1. magnesium-doped Hf₀.₅Zr₀.₅O₂, monoclinic P21/c polymorph, 3.12% cation-site substitution, 1.56% of O sites vacant as compensation, clamped to the polar phase's (111) plane at 0% biaxial strain, in its own lowest orientation, one quasi-random Zr16Hf15MgO63 cell: r²SCAN+rVV10 (remark: not checked against measurements; the monoclinic phase is strongly distorted) relative energy with respect to the ferroelectric Pca2_1 film 46.7 meV per formula unit
2. Pca2₁ ZrO₂ with 6.25% Ti on the cation sites, clamped to the polar phase's (111) plane at +1% biaxial strain, in its own lowest orientation, one quasi-random Zr30Ti2O64 cell: r²SCAN+rVV10 (remark: not checked against measurements) relative energy with respect to the ferroelectric Pca2_1 film 0.0 meV per formula unit
3. lanthanum-doped Hf₀.₅Zr₀.₅O₂, monoclinic P21/c polymorph, 6.25% cation-site substitution, 1.56% of O sites vacant as compensation, clamped to the polar phase's (111) plane at +3% biaxial strain, in its own lowest orientation, one quasi-random Hf15Zr15La2O63 cell: LDA (remark: not checked against measurements) relative energy with respect to the ferroelectric Pca2_1 film -37.0 meV per formula unit
4. polar orthorhombic (Pca21) ZrO₂ with Ca on 3.12% of the cation sites and compensating vacancies on 1.56% of the O sites, clamped to the polar phase's (111) plane at -3% biaxial strain, in its own lowest orientation, one quasi-random Zr31CaO63 cell: HSE06 on r²SCAN+rVV10 geometries (remark: not checked against measurements) relative energy with respect to the ferroelectric Pca2_1 film -0.5 meV per formula unit
5. antipolar orthorhombic Pbca HfO₂ with an uncompensated oxygen-vacancy concentration of 1.56% of O sites, clamped to the polar phase's (111) plane at 0% biaxial strain, in its own lowest orientation, Hf32O63 cell: r2SCAN (remark: not checked against measurements) relative energy with respect to the ferroelectric Pca2_1 film -15.8 meV per formula unit
6. nonpolar orthorhombic Pbcn polymorph of HfO₂, clamped to the polar phase's (011) plane at +2% biaxial strain, in its own lowest orientation: PBEsol (remark: not checked against measurements) relative energy with respect to the ferroelectric Pca2_1 film 82.6 meV per formula unit
7. Ca-substituted Pbca Hf₀.₅Zr₀.₅O₂ (antipolar orthorhombic), Ca/(all cations) = 3.12%, compensating O vacancy site fraction = 1.56%, clamped to the polar phase's (001) plane at -1% biaxial strain, in its own lowest orientation, one quasi-random Zr16Hf15CaO63 cell: LDA (remark: not checked against measurements) relative energy with respect to the ferroelectric Pca2_1 film -17.5 meV per formula unit
8. Sc-substituted Pbca Hf₀.₅Zr₀.₅O₂ (antipolar orthorhombic), Sc/(all cations) = 6.25%, compensating O vacancy site fraction = 1.56%, clamped to the polar phase's (001) plane at -1% biaxial strain, in its own lowest orientation, one quasi-random Hf15Zr15Sc2O63 cell: r2SCAN (remark: not checked against measurements) relative energy with respect to the ferroelectric Pca2_1 film -15.8 meV per formula unit